Computed values

PBE predicts that monoclinic Ge3Ni4Si (space group Pm, monoclinic) (shear strain of +2.4% between the [001] and [100] directions) has a density of states within about 0.2 eV of the Fermi level of 0.284 states/eV per atom.
WC predicts that Pt (space group Fm-3m) has a density of states within about 0.2 eV of the Fermi level of 1.770 states/eV per atom and a mean Fermi velocity of 4.327 10⁵ m/s.